## an isolated pair of neutral Mg and Ta atoms, lowest electronic state found, relative to the separate atoms
scalar-relativistic CCSD(T) results
remark: not checked against measurements; lacks spin-orbit coupling, which matters here
interaction energy (1.5 Å apart): 15.70 eV
interaction energy (1.6 Å apart): 11.38 eV
interaction energy (1.8 Å apart): 6.164 eV
interaction energy (2 Å apart): 3.001 eV
interaction energy (2.4 Å apart): 0.443 eV
interaction energy (2.6 Å apart): 0.033 eV